Computed values

formula & space group & case & theory & remark & result \\
\hline
Sb2Se2Te & R3m & Re substituting for Sb (next to 6 Se), 25% Re & r²SCAN & - & calculated HOMO-LUMO energy gap ΔE$_{HL}$ 0.000 eV \\
Sn$_6$V$_6$Hf & P6/mmm, no. 191 & - & HSE06 & - & DOS near E$_F$ (about ±0.4 eV) 0.380 states/eV per atom \\
Sr2IrZn & R3m & (11-20) surface, 19.5 Å film & HSE06 & - & DOS near E$_F$ (about ±0.2 eV) 0.532 states/eV per atom \\
Cu$_2$AgRu & P3m1, no. 156 & - & BEEF-vdW & - & DOS near E$_F$ (about ±0.2 eV) 0.747 states/eV per atom; average Fermi velocity 4.484 10⁵ m/s; spin polarisation of the electronic states near the Fermi level 4.31 %; maximum site-projected spin moment 0.444 μ_B \\
YLa$_3$Sb$_4$ & Cmmm, no. 65 & - & PBEsol & - & mean atomic volume 32.3 Å^3/atom \\
ordered ScAsS$_{0.5}$Te$_{2.5}$ & - & freestanding sheet & HSE06 & - & calculated energy gap 0.81 eV \\
Cr$_5$MgSe$_8$ & F$\bar{4}$3m, no. 216 & - & SevenNet-0 (machine-learned potential) & - & B$_0$ 65 GPa \\
MgP$_2$ & Cmce, no. 64 & Te-for-P substitution ($\mathrm{Te_{P}}$) (4-fold site), substituted fraction x = 1/24 & r²SCAN & - & lattice parameter a 7.543 Å; b-axis lattice constant 8.386 Å; lattice constant c 10.92 Å; average distance from the dopant site to its 2 nearest neighbors 2.577 Å; volumetric strain based on volume per atom 2.264 % \\
Pd$_8$VTi$_3$ & C2/m, no. 12 & - & r²SCAN & - & DOS near E$_F$ (about ±0.4 eV) 0.631 states/eV per atom; spin polarisation of the electronic states near the Fermi level 2.23 %; maximum site-projected spin moment 1.749 μ_B; mixing enthalpy with respect to Immm VPd$_2$ and Immm TiPd$_2$ -5.337 meV atom⁻¹ \\
ordered Sc$_{0.5}$In$_{0.25}$Al$_{0.25}$N & Pmm2, no. 25 & - & HSE06 & - & calculated largest energy gap near the Fermi level 2.311 eV; calculated HOMO-LUMO energy gap ΔE$_{HL}$ 2.311 eV \\
(10$\bar{1}$0) AlIrLa surface & P$\bar{6}$2m, no. 189 & thickness t = 12.2 Å & r²SCAN & - & mean NN distance 2.726 Å; distance between the top and bottom atomic planes of the slab 11.22 Å; shortest interatomic contact 2.546 Å \\
ordered Ba$_{0.75}$Ca$_{0.25}$ & P4/mmm, no. 123 & - & optB88-vdW & - & calculated energy gap 0.00 eV \\
trigonal WVS3Se & P3m1 & - & PBEsol+DMFT & - & largest screened d-shell local moment in the paramagnetic phase 0.502 μ_B; max. d-shell μ$_{inst}$ 1.837 μ_B \\
Mg2Zn3S5 & I-4m2 & - & rVV10 & doubtful: it includes the strain energy of another functional's geometry & formation energy per atom -1.17 eV/atom \\
ordered Hf$_{1.5}$Ti$_{0.5}$Pt$_3$Ni$_3$ & Fmm2, no. 42 & - & MACE-MPA-0 (machine-learned potential) & - & B$_0$ 217 GPa \\
Ta$_3$Si$_5$C$_8$ & P3m1, no. 156 & Ge-for-C substitution ($\mathrm{Ge_{C}}$) (site 3 of 8), 3.12% Ge doping & HSE06 & - & DOS near E$_F$ (about ±0.4 eV) 0.210 states/eV per atom \\